1. AuAsTe (No. 29): r²SCAN+rVV10 calculated electronic band gap of a single layer 1.33 eV, calculated minimum vertical band gap of the free-standing layer 1.47 eV, calculated SOC-included band gap Eg of the monolayer 1.28 eV
2. strontium gallium tantalate (Sr2GaTaO6) (No. 87), O vacancy defect, atomic position 4e: 0, 0, 0.25: DD-RSH-CAM (remark: further charges may be stable) (+2/+1) defect level above the top of the valence band 4.41 eV, (+2/+1) defect level below the bottom of the conduction band 2.57 eV, (+1/0) defect level above the top of the valence band 4.42 eV, (+1/0) defect level below the bottom of the conduction band 2.55 eV, (0/-1) defect level above the top of the valence band 5.56 eV, (0/-1) defect level below the bottom of the conduction band 1.41 eV
3. ordered CdSe0.5S0.5 (No. 156), F on the S site: HSE06 (+1/0) defect level above the top of the valence band 1.71 eV, (+1/0) defect level below the bottom of the conduction band 0.02 eV
4. B-type yttria, S on the O site, 2a site at x = 0, y = 0, z = 0, growth conditions giving the lowest defect formation energy: r²SCAN with HSE06 band edges (remark: further charges may be stable) ΔHf (EF = E_VBM + Eg/2) 1.24 eV
5. Zn2Si2SbAs3 (No. 5), Si vacancy defect, growth conditions most conducive to defect formation: r²SCAN with HSE06 band edges (remark: further charges may be stable) defect formation energy ΔHD,q (q = -4, EF = EV) 6.36 eV
6. β-tantalum (100) surface (No. 136), Ta-terminated, with 2 Ta beneath: r²SCAN surface energy 2.9 J/m^2; vs experiment: Ta (bcc, Im-3m): mean surface energy 2.9 J/m² (best value, extrapolated to 0 K)
7. CuAu2F8 (001) surface (No. 14), terminated by half a plane of Au2F6, with F beneath, from the bulk band edges: r²SCAN conduction band minimum below the vacuum level 7.2 eV
8. CaAu2GeSe2S2 (No. 5): HSE06 calculated electronic band gap of a single layer 3.01 eV
9. ZnBe2S3 (No. 43), S-on-Zn antisite defect, growth conditions most conducive to defect formation: r²SCAN with HSE06 band edges ΔHf (EF = E_VBM + Eg/2) 2.69 eV
10. CH6CaN2O10Re2 (P-1): r²SCAN+rVV10 ionisation energy I of the free-standing layer 7.54 eV, single-layer electron affinity 3.27 eV, out-of-plane distance between a layer's outermost nuclei 8.66 Å, layer-to-layer distance in the crystal 8.26 Å, shortest interlayer contact distance d_min 1.95 Å
11. C49 zirconium disilicide, dilute Ge dopant: r²SCAN (remark: it replaces Si; with a chemical potential of -0.01 eV for the replaced atom) enthalpy of solution from the pure element 0.06 eV
12. erbium phosphide (ErP) (No. 225), (110) surface plane, terminated by half a plane of ErP, with ErP beneath: r²SCAN mean in-plane tensile surface stress 0.6 N/m
13. Ca5Ga6O14 (No. 36), Ga-on-Ca antisite defect, 8b site (0.16, 0.4, 0.5), under growth conditions most favorable to the defect: r²SCAN with HSE06 band edges defect formation energy ΔHD,q (q = +1, EF = EV) -1.93 eV, defect formation energy ΔHD,q (q = -1, EF = EV) 6.17 eV
14. Ni2Fe3Sn(PO4)6 (R3): r²SCAN V/N 12 Å3/atom
15. Ag2HgGeSe4 (No. 121): r²SCAN+rVV10 formation enthalpy -0.2 eV per atom
16. Cu2ZnSiTe3S (No. 8), Zn vacancy defect, growth conditions most conducive to defect formation: r²SCAN with HSE06 band edges (remark: further charges may be stable) ΔHf (EF = E_VBM + Eg/2) 0.28 eV